PBEsol predicts that the band of the Si-C stretch of CH3 bonded to Si (mixed with the skeletal bend at Si bonded to C and three N; the higher in wavenumber of 2 such; one mode per cell) at the reacting site after the step N-H* + SiMe2(NMe2)2 → N-SiMe(NMe2)2* + CH4 on β-Si3N4(0001) surface terminated with 6.0 NH2 and 6.0 NH per nm² (A_cell = 1.5 nm²) (remark: not checked against measurements; the product may have lower forms; rough, from few k-points) has an infrared intensity (per cell, summed over both in-plane directions) of 180 km/mol. PBEsol predicts that the band of the skeletal bend at CH bonded to two C (mixed with the skeletal bend at C bonded to two C and Si; the 3rd highest in wavenumber of 3 such; one mode per cell) at the reacting site after the step O-H* + SiPh(OMe)3 → O-SiPh(OMe)2* + MeOH on SiO2 (amorphous, surface OH: 4.1 nm⁻²) (A_cell = 1.5 nm²) (remark: not checked against measurements; one small patch, and a learned potential made the glass; the product may have lower forms) has an infrared intensity (per cell, field normal to the surface) of 0.7 km/mol. PBEsol gives the band of the bend of GeH bonded to three Si (2 modes per cell) at the reacting site after the step H* + H* → H2(g) (with one atom from each of two neighbouring top atoms that aren't dimerised (SiH-H and GeH-H); each site atom also has an outer H) on Si(001)-2x1 with a chemisorbed H layer (A_cell = 2.4 nm²) (remark: not checked against measurements; the product may have lower forms; rough, from few k-points) an infrared intensity (per cell, summed over both in-plane directions) of 430 km/mol. r2SCAN+rVV10 predicts that the band of the rock of SiH3 bonded to Ge (2 modes per cell) at the reacting site before the step SiH3* → SiH* + H2(g) (at two bonded surface atoms (Ge-SiH3 and Ge-H)) on Ge(110) surface with all other sites capped by H (A_cell = 1.4 nm²) (remark: not checked against measurements; this method's intensities are noisy on Si and Ge, and weak ones by twofold or more) has an infrared intensity (per cell, field normal to the surface) of 1.9 km/mol. r2SCAN+rVV10 predicts that the band of the bend of CH bonded to two C (mixed with the skeletal bend at CH bonded to two C and Hf; the 4th highest in wavenumber of 7 such; one mode per cell) at the reacting site after the step O-H* + Hf(MeCp)2Me(OMe) → O-Hf(MeCp)2(OMe)* + CH4 on hydroxylated α-Al2O3(0001) with a bridging OH density of 15.3 nm⁻² (A_cell = 1.4 nm²) (remark: not checked against measurements; the product may have lower forms) has an infrared intensity (per cell, field normal to the surface) of 0.1 km/mol. rev-vdW-DF2 predicts that the band of the bend of OH bonded to two Hf (mixed with the Hf-O stretch of OH bonded to two Hf; the 4th highest in wavenumber of 5 such; one mode per cell) at the reacting site after the step O-H* + HfCl4 → O-HfCl3* + HCl on hydroxyl-terminated monoclinic HfO2(-111) with 2.3 terminal and 2.3 bridged OH per nm² (A_cell = 1.3 nm²) (remark: not checked against measurements; the product may have lower forms; less sure, as it couples to atoms that were held) has an infrared intensity (per cell, field normal to the surface) of 0.2 km/mol. PBEsol predicts that the band of the antisymmetric N-C stretch of CH3 bonded to N (mixed with the skeletal bend at Hf bonded to five N; 2 modes per cell) at the reacting site after the step N-H* + Hf(NMe2)4 → N-Hf(NMe2)3* + HNMe2 on AlN(10-10) slab with a single H adsorbed on every top-layer N and a single NH2 on every top-layer Al (A_cell = 0.9 nm²) (remark: not checked against measurements; the product may have lower forms) has an infrared intensity (per cell, field normal to the surface) of 17 km/mol.